- clean W(110) vs. a-Si$_{3}$N$_{4}$ bearing 4.3 NH$_{2}$/nm² and 4.3 NH/nm², initial uptake of MoCl5 after the inhibitor benzaldehyde (100 Pa; a full layer wherever it stays), p$_{precursor}$ = 10 Pa: transition-state theory on r2SCAN+rVV10 (no better than guessing on published processes) (remark: this method missed its lab check on sticking probabilities; first steps on ideal surfaces, not a film's selectivity; one patch of a glass that a learned potential made; the slab has a lower form; this approach missed its lab check on selectivity; uptake on Si3N4 may be too high; uptake on W(110) may be too high) log10 of the uptake rate on W(110) over that on Si3N4 (250 °C) 0.0, log10 of the uptake rate on W(110) over that on Si3N4 (400 °C) -0.5